crystal; case; theory; remark; result
borosilicate glass with four B to 15 Si (modelled as Si30B8O72); reaction B-O + HCl → B-Cl + H-O of one molecule with one B-O bond, at one 1.36 Å bond picked as typical, with the attacked B bonded to 3 O, and the leaving O to 1 B and 1 Si at an angle of 143° to the bond; PBE0-D3(BJ) on r²SCAN+rVV10 geometries; "barely checked against measurements; the glass is a bond-switching model; probably about 0.2 eV too low, to judge by coupled cluster on molecules; the highest of 2 saddles"; "transition-state energy (relative to the free gas and the empty glass) 1.07 eV; activation barrier (from the molecule's lowest state beside the bond) 1.09 eV"
GeSe2 (amorphous); reaction Ge-Se + H2S → Ge-SH + H-Se of one molecule with one Ge-Se bond, at one 2.39 Å bond picked as typical, with the attacked Ge bonded to 4 Se, and the leaving Se to 1 Se and 1 Ge at an angle of 102° to the bond; PBE0-D3(BJ) on r²SCAN+rVV10 geometries; "barely checked against measurements; a learned potential made the glass; probably about 0.2 eV too low, to judge by coupled cluster on molecules; the highest of 3 saddles; includes a lasting rearrangement of the glass"; transition-state energy (relative to the free gas and the empty glass) 1.36 eV
hydrogenated silicon-rich silicon nitride (SRN, a-SiN:H, H atomic fraction 13%) represented by Si52N56H16; reaction Si-H + H2 → Si-H + H2 of one molecule with one Si-H bond, at one 1.49 Å bond picked for a low transition state, with the attacked Si bonded to 1 H, 2 N and 1 Si, and the leaving H to 1 Si; r²SCAN on r²SCAN+rVV10 geometries; "barely checked against measurements; the glass is a bond-switching model; other bonds change too; probably about 0.2 eV too low, to judge by coupled cluster on molecules"; "transition-state energy (relative to the free gas and the empty glass) 1.91 eV; activation barrier (from the molecule's lowest state beside the bond) 1.91 eV"
β-Si3N4(0001) slab capped with 6.0 NH2/nm² and 6.0 NH/nm²; etch step (*N)2(*NH)Si(OH) + HCl(g) → (*N)2(*NH)SiCl + H2O(g) (HCl replacing OH), 1.50 nm² surface cell; HSE06-D3(BJ)//r²SCAN+rVV10; "r2SCAN+rVV10 missed its lab check on barriers; a higher saddle may lie on the way"; "transition-state energy (relative to the separated reactants) 1.44 eV; reverse barrier (from the adsorbed products) 1.67 eV"
clean NiO(100); ligand transfer O* + SOCl2 → O-SOCl* + Cl*, which hands Cl to a top Ni atom (originally bonded to 5 O), 1.38 nm² surface cell; RPBE//r²SCAN+rVV10; "not checked against measurements; a higher saddle may lie on the way; the saddle covers only a later part of the step; the saddle may be that of another motion"; transition-state energy (relative to the separated reactants) -0.13 eV
GeS2 (amorphous); reaction Ge-S + NH3 → Ge-NH2 + H-S of one molecule with one Ge-S bond, one site chosen for a low-lying TS, d(Ge–S) = 2.15 Å, ∠Ge–S–Ge = 105°, 3 S on the attacked Ge, 2 Ge on the leaving S; PBE0-D3(BJ) on r²SCAN+rVV10 geometries; "barely checked against measurements; a learned potential made the glass; probably about 0.2 eV too low, to judge by coupled cluster on molecules; the highest of 2 saddles"; "transition-state energy (relative to the free gas and the empty glass) -0.27 eV; activation barrier (from the molecule's lowest state beside the bond) 1.77 eV"
Si0.5Ge0.5(100)-2×1 capped with one Cl per dimer atom; "etch step (*Si)GeCl3 + Cl(g) → *Si• + GeCl4(g) (Cl• breaking the last Ge-Si back bond, from the Ge side; once the site has reacted with 2 Cl2), Ge site with initial d(Ge–Cl) = 2.17, 2.18, 2.19 Å and d(Ge–Si) = 2.53 Å, 1.22 nm² supercell"; HSE06-D3(BJ)//r²SCAN+rVV10 with a ωB97M-V cluster correction; "r2SCAN+rVV10 missed its lab check on barriers; a lower path may exist; includes the strain of a crowded layer; one random arrangement of the alloy; semilocal DFT tends to lower or remove radicals' barriers; without the halogen atom's spin-orbit coupling"; transition-state energy (relative to the separated reactants) 0.36 eV
Si28B6P4O75 glass (a borophosphosilicate with Si, B and P in the atomic proportions 14:3:2); reaction Si-O + H2S → Si-SH + H-O of one molecule with one Si-O bond, scission of a representative 1.61 Å bond, with 4 O around the attacked silicon and 2 Si subtending 150° at the leaving oxygen; PBE0-D3(BJ) on r²SCAN+rVV10 geometries; "barely checked against measurements; the glass is a bond-switching model; probably about 0.2 eV too low, to judge by coupled cluster on molecules"; "transition-state energy (relative to the free gas and the empty glass) 2.16 eV; activation barrier (from the molecule's lowest state beside the bond) 2.50 eV"
H-containing amorphous SiOCN (11 at.% H, simulated as Si40O40N18C10H14); reaction Si-O + H2S → Si-SH + H-O of one molecule with one Si-O bond, one site chosen for a low-lying TS, d(Si–O) = 1.63 Å, ∠Si–O–Si = 156°, 4 O on the attacked Si, 2 Si on the leaving O; rev-vdW-DF2 on r²SCAN+rVV10 geometries; "barely checked against measurements; the glass is a bond-switching model; probably about 0.2 eV too low, to judge by coupled cluster on molecules"; "transition-state energy (relative to the free gas and the empty glass) 0.91 eV; activation barrier (from the molecule's lowest state beside the bond) 1.47 eV"
dried amorphous SiO2, with strained, exposed Si and 1.4 free OH per nm²; reaction O-H* + InMe3 → O-InMe2* + CH4 (first ligand exchange), 1.45 nm² supercell; r²SCAN+rVV10; "this method missed its lab check on barriers; one patch of a glass that a learned potential made"; "transition-state energy (relative to the separated reactants) -0.39 eV; reverse barrier (from the adsorbed products) 1.49 eV"
SiO2 glass with six Si atoms per OH group (represented by Si36O75H6); reaction Si-OH + H2S → Si-SH + H2O of one molecule with one Si-OH bond, at one typical 1.62 Å bond of the attacked SiO4 unit, leaving O attached to 1 H and 1 Si, its other bond at 114° to this one; r²SCAN on r²SCAN+rVV10 geometries; "barely checked against measurements; the glass is a bond-switching model; probably about 0.2 eV too low, to judge by coupled cluster on molecules; the highest of 2 saddles"; "transition-state energy (relative to the free gas and the empty glass) 1.74 eV; activation barrier (from the molecule's lowest state beside the bond) 1.93 eV"